crystal, space group, system, theory, remark, enthalpy of formation [eV/atom], expt.
Rb5TlCl2Br4, Cm, -, r²SCAN, -, -2.0, -
LiCr2IO6, R3, -, RPA@r2SCAN, doubtful: it includes the strain energy of another functional's geometry, -1.5, -
BaTi4S8, R-3m, -, r²SCAN, -, -1.8, -
NaO, Cmce, -, PBEsol+D3, doubtful: it includes the strain energy of another functional's geometry, -1.2, "Na2O2 (hexagonal, P-62m): formation enthalpy = -510 kJ/mol (298 K)"
NbW3Co4Ge4, Pm, -, HSE06, -, 0.1, -
Hf3Ti5C2N4, P1, -, PET-OMAD-S (machine-learned potential), -, -1.4, -
Ba2Au4SiGeS4Se4, P2, -, LDA, -, -0.8, -
NaSbSeS, P2/m, -, PBEsol+D3, doubtful: it includes the strain energy of another functional's geometry, -0.8, -
SrCuInSeS2, Cmc21, -, PBEsol, -, -1.0, -
MgBeHg4S6, Cm, -, r²SCAN, -, -0.6, -
NbCo4Ag, F-43m, -, PET-OMat-S (machine-learned potential), -, 0.0, -
SnGe3, Cmcm, -, PBEsol, -, 0.0, -
SrY2F8, C2, -, PBEsol, -, -4.1, -
Nb3AlC, Cmcm, -, SOGGA, doubtful: it includes the strain energy of another functional's geometry, -0.5, -
VNi, P4/nmm, -, r2SCAN+rVV10, -, -0.2, -
Zr4BTe4, C2/m, -, r²SCAN, doubtful: it includes the strain energy of another functional's geometry, -1.0, -
NbBSe, R-3m, "sheet, 1 layer", rev-vdW-DF2, -, -0.8, -
Yb2PdIr3, R-3m, -, PBEsol, doubtful: two programs disagree under PBEsol, -0.6, -
TiCo2Pt, P4/mmm, -, rVV10, doubtful: it includes the strain energy of another functional's geometry, -0.5, -
Sr2ZnSb2, Ibam, -, PBEsol, -, -0.8, -
MnSn4Te5, I4, -, r²SCAN, not the ground state, -0.3, -
Sc4SiTe3, I4/mmm, -, r²SCAN, -, -1.2, -
Sr4Al2InPbBi8, Pmm2, -, LDA, doubtful: it includes the strain energy of another functional's geometry, -0.4, -
Li3CeBi2, P-3m1, -, r²SCAN, -, -0.8, -
Lu3NiGa2In3, P-62m, -, r²SCAN, -, -0.6, -
MnSnS4, P2/m, -, r2SCAN+rVV10, doubtful: it includes the strain energy of another functional's geometry, -0.7, -
LuSc5IrO12, P1, -, PBEsol, -, -3.0, -
Zn2In4Se7S, Pm, -, r2SCAN+D3(BJ), doubtful: it includes the strain energy of another functional's geometry, -0.7, -
SrLa3LiMg, I4/mmm, -, mBEEF, doubtful: it includes the strain energy of another functional's geometry, 0.1, -
InAl2NAs2, P3m1, -, r2SCAN+rVV10, -, -0.5, -
Ta3MoW2Al2, I4mm, -, r²SCAN, -, -0.1, -
Ir2Cu2S3O3, Cm, -, optPBE-vdW, doubtful: it includes the strain energy of another functional's geometry, -0.5, -